Computed values

HSE06 on r²SCAN+rVV10 geometries run on 5-layer stack of MoS2 in AbA CaC AcA BaB AbA stacking, stacking listed bottom to top, anions in uppercase (remark: not checked against measurements) finished: conduction band minimum relative to the vacuum above (at K) = -4.219 eV, share of the conduction band minimum on layer 1 from the bottom = 0.00 %, share of the conduction band minimum on layer 2 from the bottom = 0.00 %, share of the conduction band minimum on layer 3 from the bottom = 0.00 %, share of the conduction band minimum on layer 4 from the bottom = 100 %, share of the conduction band minimum on layer 5 from the bottom = 0.00 %
HSE06 on r²SCAN+rVV10 geometries run on 5-layer stack of BN in Ab Ba Ac Cb Bc stacking, stacking listed bottom to top, anions in uppercase (remark: not checked against measurements) finished: conduction band minimum relative to the vacuum above (at M) = -0.991 eV, share of the conduction band minimum on layer 1 from the bottom = 1 %, share of the conduction band minimum on layer 2 from the bottom = 8 %, share of the conduction band minimum on layer 3 from the bottom = 23 %, share of the conduction band minimum on layer 4 from the bottom = 44 %, share of the conduction band minimum on layer 5 from the bottom = 24 %
r²SCAN+rVV10 run on nanosheet of WS2 with 5 layers arranged as AbA BcB AbA CaC AcA, stacking listed bottom to top, anions in uppercase (remark: not checked against measurements) finished: conduction band minimum relative to the vacuum above (at 0.53 of the way from Γ to K) = -4.035 eV, share of the conduction band minimum on layer 1 from the bottom = 2 %, share of the conduction band minimum on layer 2 from the bottom = 8 %, share of the conduction band minimum on layer 3 from the bottom = 23 %, share of the conduction band minimum on layer 4 from the bottom = 43 %, share of the conduction band minimum on layer 5 from the bottom = 24 %
rev-vdW-DF2 with spin-orbit coupling run on 5-layer stack of WSe2 in AbA CaC AbA CaC AcA stacking, stacking listed bottom to top, anions in uppercase (remark: not checked against measurements) finished: conduction band minimum relative to the vacuum above (at 0.56 of the way from Γ to K) = -4.097 eV, share of the conduction band minimum on layer 1 from the bottom = 9 %, share of the conduction band minimum on layer 2 from the bottom = 29 %, share of the conduction band minimum on layer 3 from the bottom = 28 %, share of the conduction band minimum on layer 4 from the bottom = 28 %, share of the conduction band minimum on layer 5 from the bottom = 6 %